In3SnSi4O14 [P2] | r2SCAN meta-GGA | shear modulus 61 GPa | Young's modulus 162 GPa
Ba4PbBi2SbO12 [R-3] | r2SCAN meta-GGA | density 7.72 g/cm³ | cohesive energy 4.69 eV/atom | states at Fermi level 0.145 per eV per atom
Sc3ZrS4 [Pm-3m] | r2SCAN meta-GGA | density 4.15 g/cm³ | energy above competing phases 92 meV/atom | states at Fermi level 0.56 per eV per atom
scheelite-type PbWO4 [I41/a], (101) surface | r²SCAN+U | ionization energy 6.2 eV
Cu2In2Te3I2 [C2] | r²SCAN+rVV10 | bulk modulus 29 GPa
Al2BiSb2 [P3m1], gap: HSE06, wavelength: 365, period: 100, width: 30, height: 150 | Meep, on r²SCAN | wire-grid extinction ratio at 365 nm 38.0 dB | wire-grid transmittance at 365 nm 62 %
WFeSi [F-43m], temperature: 300 | r²SCAN+rVV10 | lattice thermal conductivity along c at 300 K by the Boltzmann equation in r2SCAN 40.68 W/(m K)
chalcopyrite MgSiP2, temperature: 300 | r2SCAN meta-GGA | lattice thermal conductivity in its best direction at 300 K by the Boltzmann equation in r2SCAN 26.64 W/(m K) | mean lattice thermal conductivity with one isotope of each element at 300 K by the Boltzmann equation in r2SCAN 27.08 W/(m K) | share of the heat-carrying phonons' scattering that is by four-phonon collisions at 300 K by the Boltzmann equation in r2SCAN 6.3 % | free path beyond which half of the heat is carried at 300 K by the Boltzmann equation in r2SCAN 202.4 nm | lattice thermal conductivity along a at 300 K by the Boltzmann equation in r2SCAN 26.64 W/(m K) | lattice thermal conductivity along b at 300 K by the Boltzmann equation in r2SCAN 26.64 W/(m K)
HfZrTa2O9 [C2/m] | HSE06 hybrid DFT | net moment 0.0 μB/atom
TlAlGeO4 [Pna21] | HSE06 hybrid DFT | net moment 0.0 μB/atom
YGa2Al2 [I4/mmm] | r2SCAN meta-GGA | volume 19 Å³/atom
InP4N6 [C2/m] | r2SCAN meta-GGA | shear modulus 35 GPa | Young's modulus 91 GPa